Calculated properties

At the LAK on r2SCAN geometries level, a Zn atom (neighbours O at 1.94, 1.99, 2.02 and 2.05 Å; nearest metal Ga at 3.07 Å; 3.26 Å from the defect) at an O vacancy (charge +1; the missing O was bonded to 2 In and 1 Ga; nearest metals In at 2.0 Å, Ga at 2.0 Å, In at 2.7 Å, Ga at 2.9 Å and Zn at 3.3 Å) in low-density amorphous InGaZnO4 (5.53 g/cm³) (remark: a learned potential made the glass; this form is never the stable one in HSE06) shows a local s spin magnetization inside the PAW sphere of -0.002 electrons, an α minus β p-electron population in the atom's PAW sphere of -0.002 electrons and a net spin of d character in the atom's projector augmented-wave sphere of 0.001 electrons.